Task: estimate the r2SCAN meta-GGA result for V6ZnGa (space group Amm2).
Answer: nearest neighbours (V–V) 2.53 Å, nearest neighbours (V–Ga) 2.56 Å and nearest neighbours (V–Zn) 2.56 Å

Task: estimate the r2SCAN+rVV10 result for C7H6N6O6 (space group P-1).
Answer: hole mass (at 16° from [111]) 5.5 m_e, hole mass (at 7° from [10−1]) 24 m_e and hole mass (at 10° from b) 49 m_e

Task: estimate the r2SCAN meta-GGA result for V4Cr2Al3C3 (space group C2/c).
Answer: elastic constant (C46) -1.1 GPa

Q: What does r2SCAN meta-GGA give for K2Ni2HfSe4 (space group P-1)?
A: The hole mass (at 19° from the normal to the ac plane) is 0.27 m_e, the hole mass (at 5° from a) is 3.4 m_e and the hole mass (at 2° from the normal to the ab plane) is 35 m_e.

Task: estimate the r2SCAN+rVV10 shifted to the HSE06 gap result for Cs2BeS2 (space group P2_1/c).
Answer: refractive index at 589 nm (nearly perpendicular to the ab plane) 1.91, refractive index at 589 nm (along b) 1.93 and refractive index at 589 nm (at 4° from a) 1.97

Q: What does r2SCAN+rVV10 give for Cs3KTh2Se6 (space group C2/m)?
A: The field gradient Vzz (K) is 2.18 ×10²¹ V/m², the field gradient's asymmetry (K) is 0.51, the quadrupole coupling size (K) is 3.19 MHz, the highest NQR line (K) is 1.66 MHz, the field gradient Vzz (Th) is 15.0 ×10²¹ V/m² and the field gradient's asymmetry (Th) is 0.58.

Q: What does r2SCAN meta-GGA give for NaSnS2 (space group R-3m)?
A: The unscreened plasma energy of free electrons is 3.06 eV, the least unscreened plasma energy over polarisations is 2.04 eV, the lowest plasmon is 1.23 eV, the interband onset is 2.27 eV, the width of clear window above plasmon is 1.05 eV and the sunlight absorbed by an opaque piece is 70 %.

Task: estimate the r2SCAN meta-GGA result for Sc3InSn2 (space group C2/c).
Answer: unscreened plasma energy of free electrons 2.52 eV, least unscreened plasma energy over polarisations 2.16 eV, lowest plasmon 13.75 eV, sunlight absorbed by an opaque piece 43 %, daylight through a 10 nm film 20 % and width of hyperbolic range 0.00 eV